DFT results

Co50Ta50 in the amorphous state, melt-and-quench model, FM starting guess for the moments / LDA on PBEsol geometries (remark: a learned potential made the glass) / density of states at the Fermi level 0.99 states/(eV atom)
TiB2 (P6/mmm), Os on B's site / r²SCAN (remark: not checked against measurements; may not be converged with the cell's size) / defect formation energy of dissolved Os, chemical potentials fixed by bulk Os and bulk B 8.20 eV
P on Si's site with added H near the interface of SiO2 on Si(001) (model 3), 3.4 Å into the Si from interface 1 / r²SCAN (remark: one site in one model; the same calculation in HSE06 missed its lab check) / +2/0 CTL with respect to the VBM of Si 0.04 eV
a-InZnO (In:Zn = 1:5), O atom (bonded to 4 Zn; 3.56 Å from the defect) at an O vacancy (charge 0; the missing O was bonded to 1 In and 3 Zn; nearest metals Zn at 1.5 Å, Zn at 2.0 Å, Zn at 2.4 Å, In at 2.5 Å and Zn at 3.1 Å) / LAK on r2SCAN geometries (remark: such values missed their lab check; a learned potential made the glass) / ¹⁷O quadrupole coupling constant (C_Q) -1.52 MHz